Simulation summary

1. rhombohedral MgCs4As2Cl12 [No. 166], +1% (10-10) biaxial strain: MACE-MPA-0 (machine-learned potential) volume 32.4 Å3/atom
2. rhombohedral VCdN2 [No. 166], cell parameters taken from MnVN2: PBEsol (remark: doubtful) near-Fermi-level density of states (DOS, window half-width ≈ 0.2 eV) 0.292 states/eV per atom, spin polarization around the Fermi energy 56.67 %
3. tetragonal palladium disulfide [No. 141]: PBEsol near-Fermi-level density of states (DOS, window half-width ≈ 0.2 eV) 0.767 states/eV per atom
4. orthorhombic AlIn2As3 [No. 20]: PET-OMAD-S+D3(BJ) (machine-learned potential) shear modulus (VRH average) 26.98 GPa, VRH-averaged elastic modulus E 70.74 GPa, Γ-point frequency of the computational cell's topmost phonon branch 353.8 cm-1, energy relative to the I-4m2 ordering -7.776 meV atom⁻¹
5. HfReS3Se [P3m1], +3% shear strain between [1-100] and [0001]: PBE+D3(BJ) near-Fermi-level density of states (DOS, window half-width ≈ 0.2 eV) 0.474 states/eV per atom, strain energy 0.566 meV atom⁻¹, tangential stress 0.291 GPa
6. K2CuSbCl6 [Fm-3m]: optB88-vdW calculated electronic band gap 0.69 eV
7. LaAlO3 [I4/mcm], +3% biaxial strain in the (001) plane, other dimensions held: WC calculated lowest direct band-gap energy E_dir 3.756 eV; vs measured: unstrained LaAlO3 (perovskite, R-3c): band gap 5.6 eV
8. ZnTe [F-43m], +2.4% biaxial strain in the (001) plane: LDA (remark: doubtful) mean in-plane stress (negative in compression) 1.446 GPa
9. ScGe2SbTe5 [P3m1], +1% uniaxial strain along [11-20]: PBE+D2 calculated lowest direct band-gap energy E_dir 0.356 eV
10. PtTiMo2Te8 [Pmm2]: r²SCAN near-Fermi-level density of states (DOS, window half-width ≈ 0.4 eV) 0.604 states/eV per atom
11. hexagonal Nb2Hf7 [No. 187]: PBE volume 21.5 Å3/atom
12. rhombohedral Sn4S4SeTe3 [No. 160]: PET-MAD-S 1.6 (machine-learned potential) bulk elastic modulus 38 GPa
13. orthorhombic WHf3O8 [No. 47], +2% (001) biaxial strain: WC (remark: doubtful: the average over energy may be far from the value at the Fermi level itself, and can even change the other way) near-Fermi-level density of states (DOS, window half-width ≈ 0.4 eV) 0.409 states/eV per atom
14. rhombohedral SnZrPb2O6 [No. 160]: PBE electron effective mass 0.36 m0
15. cubic strontium hydride fluoride [No. 216]: PBEsol static k value 8.1
16. fcc cobalt, -1.5% strain along [110], no Poisson relaxation: optB88-vdW magnetization M 1.59 μ_B/atom; vs measured: unstrained Co (fcc, Fm-3m): saturation moment per atom 1.8 μB